Simulation summary

At the PBEsol+U level, a Mn_Ti center in ilmenite nickel titanium trioxide [R3̄, #148] (Mn doping level: 25%) (remark: not the ground state) shows a cell spin magnetic moment of 11 μB and a largest on-site spin moment of 3.232 μB. At the r2SCAN level, a (110)-oriented cubic RhLiNa₂H₆ surface [Fm3̄m, #225] (5.1 Å thick film) shows a VBM depth below vacuum of 5.36 eV. At the PBEsol+DMFT level, a neutral Al-on-Mo antisite (next to 4 Al, 2 Cu and 8 Mo) in Mo5CuAl2 [P-4m2] (32-atom cell) shows a maximum dynamically screened moment of a d shell in the paramagnetic state of 0.143 μB and a maximum instantaneous local moment of a d shell of 1.808 μB. At the r2SCAN+rVV10 level, a 2D slab of rhombohedral boron monoselenide [R3̄m, #166] (number of layers: 1) shows a VBM depth below vacuum of 5.93 eV. According to rVV10, orthorhombic WMoSe₆ [Amm2, #38] has a K0 of 35 GPa. According to HSE03, a 2D slab of rhombohedral BiSb₂Te₄ [R3̄m, #166] (number of layers: 1) has a theoretical energy band gap of 0.00 eV. At the OFR2 level, a V_Zr[0] center (site 2 of 3) in tetragonal TiZr₇N₈ [P4/mmm, #123] (32-atom host supercell, chemical potentials taken from the elemental phases) (remark: doubtful: it includes the strain energy of another functional's geometry) shows a formation energy of 3.37 eV. According to r2SCAN, a V_Ca[0] center (next to 12 Ca) in rhombohedral LaCa₄ [R3̄m, #166] (35 atoms per supercell) has an average outward displacement of the defect's nearest neighbors of -0.015 Å and a maximum host-atom displacement Δr_max of 0.164 Å. According to r2SCAN, a V_Sn[0] center (3-fold site) in rhombohedral Bi₂Sn₄P [R3̄m, #166] (28-atom host supercell, chemical potentials taken from the elemental phases) (remark: doubtful) has a formation energy of 0.54 eV. According to PBEsol, a Se_Br center in tetragonal CuCs₂BrCl₆ [I4/mmm, #139] (1 out of 4) has a substitution energy E_sub of -0.59 eV. According to HSE06, orthorhombic Zn₂Cd₃Se₄Te [Imm2, #44] has a theoretical largest gap near EF of 1.254 eV and a theoretical E_gap (HOMO-LUMO) of 1.254 eV. At the HSE06 level, tetragonal Ti₂Si [I4/mcm, #140] (remark: doubtful: it includes the strain energy of another functional's geometry) shows a ΔEf of -0.75 eV per atom. At the HSE06 level, a (010)-oriented orthorhombic WZrMn₂O₈ surface [Cmmm, #65] (10.5 Å thick film) (remark: not the ground state) shows a theoretical energy band gap of 2.44 eV. At the PET-MAD-S 1.6 (machine-learned potential) level, orthorhombic Ti₃B₃N [Cmcm, #63] shows a K0 of 201 GPa. According to MACE-MPA-0 (machine-learned potential), a Pt_Si center in ilmenite-type magnesium metasilicate (1 out of 8) has a substitution energy E_sub of 7.13 eV. At the HSE06+D3 level, tetragonal LaOAt [P4/nmm, #129] shows a lattice parameter a of 4.159 Å, a cell length c of 9.783 Å, a mass density of 7.162 g/cc, a mean NN distance of 2.778 Å and an average spacing between adjacent layers of 9.783 Å.